crystal & space group & case & theory & remark & result \\
\hline
trigonal Ta$_{2}$TiSiC$_{4}$ & P3m1 & +2% isotropic strain within the (10$\bar{1}$0) plane & r²SCAN & - & c-axis lattice parameter 10.98 Å; mass density 7.665 g/cm^3; average nearest-neighbor distance 2.005 Å; shortest center-to-vertex distance in the Si coordination polyhedron 1.925 Å; longest Si–neighbour distance in the first coordination sphere 2.004 Å; out-of-plane strain ε$_{⊥}$ for the (10$\bar{1}$0) orientation -1.800 % \\
GaCoF6 & R-3 & - & r²SCAN & doubtful: two programs disagree under PBEsol & c-axis lattice parameter 13.23 Å; average nearest-neighbor distance 1.899 Å \\
Hf4WN4 & I4/m & +3.6% biaxial strain in the (100) plane & r²SCAN & - & c-axis lattice parameter 4.673 Å; mass density 13.75 g/cm^3; average nearest-neighbor distance 2.182 Å; shortest center-to-vertex distance in the W coordination polyhedron 2.207 Å; longest W–neighbour distance in the first coordination sphere 2.321 Å; out-of-plane strain ε$_{⊥}$ for the (100) orientation -2.151 % \\
KOH & R3m & - & GGA-PBEsol & doubtful & c-axis lattice parameter 8.429 Å \\
rhombohedral In$_{3}$Bi$_{3}$Se$_{7}$S & R3m & +1.5% isotropic strain within the (11$\bar{2}$0) plane & r²SCAN & - & c-axis lattice parameter 20.73 Å; mass density 6.069 g/cm^3; average nearest-neighbor distance 2.739 Å; shortest center-to-vertex distance in the Se coordination polyhedron 2.687 Å; longest Se–neighbour distance in the first coordination sphere 3.003 Å \\
hexagonal Cu$_{3}$Al & P6$_{3}$/mmc & -0.75% isotropic strain within the (10$\bar{1}$0) plane & r²SCAN & - & c-axis lattice parameter 4.156 Å; mass density 7.538 g/cm^3; average nearest-neighbor distance 2.550 Å; shortest center-to-vertex distance in the Cu coordination polyhedron 2.544 Å; longest Cu–neighbour distance in the first coordination sphere 2.609 Å; out-of-plane strain ε$_{⊥}$ for the (10$\bar{1}$0) orientation 0.840 % \\
tetragonal Sr$_{2}$Pt$_{4}$Si$_{3}$ & I$\bar{4}$m2 & -2% isotropic strain within the (100) plane & r²SCAN & - & c-axis lattice parameter 19.70 Å; mass density 10.01 g/cm^3; average nearest-neighbor distance 2.570 Å; shortest center-to-vertex distance in the Si coordination polyhedron 2.355 Å; longest Si–neighbour distance in the first coordination sphere 2.588 Å; out-of-plane strain ε$_{⊥}$ for the (100) orientation 2.389 % \\
tetragonal MnFe$_{4}$Pd$_{2}$Ni & P4/mmm & uniaxial strain ∥ [100]: -1.2% & r²SCAN & - & c-axis lattice parameter 14.70 Å; mass density 8.828 g/cm^3; average nearest-neighbor distance 2.590 Å; shortest center-to-vertex distance in the Ni coordination polyhedron 2.512 Å; longest Ni–neighbour distance in the first coordination sphere 2.667 Å; average lateral strain 0.320 % \\
rhombohedral Nb$_{7}$Ni$_{6}$ & R$\bar{3}$m & uniaxial strain ∥ [1$\bar{1}$00]: +1% & r²SCAN & - & c-axis lattice parameter 26.72 Å; mass density 8.922 g/cm^3; average nearest-neighbor distance 2.551 Å; shortest center-to-vertex distance in the Nb coordination polyhedron 2.542 Å; longest Nb–neighbour distance in the first coordination sphere 3.168 Å; average lateral strain -0.287 % \\
KNaTl2Cl8 & I-4 & -3% uniaxial strain along [100] & r²SCAN & - & c-axis lattice parameter 15.13 Å; mass density 3.680 g/cm^3; average nearest-neighbor distance 2.553 Å; shortest center-to-vertex distance in the K coordination polyhedron 3.075 Å; longest K–neighbour distance in the first coordination sphere 3.272 Å; average lateral strain 1.172 % \\
YZnSn & P63/mmc & -0.5% biaxial strain in the (0001) plane & r²SCAN & doubtful: the k-mesh, or the interpolation on it, may be too coarse & c-axis lattice parameter 7.597 Å; shortest center-to-vertex distance in the Y coordination polyhedron 3.232 Å; longest Y–neighbour distance in the first coordination sphere 3.232 Å; out-of-plane strain ε$_{⊥}$ for the (0001) orientation 0.896 % \\
YAlCO & R-3m & -1.6% uniaxial strain along [11-20] & r²SCAN & - & c-axis lattice parameter 31.11 Å; mass density 4.515 g/cm^3; average nearest-neighbor distance 2.031 Å; shortest center-to-vertex distance in the O coordination polyhedron 1.819 Å; longest O–neighbour distance in the first coordination sphere 1.819 Å; average lateral strain 0.359 % \\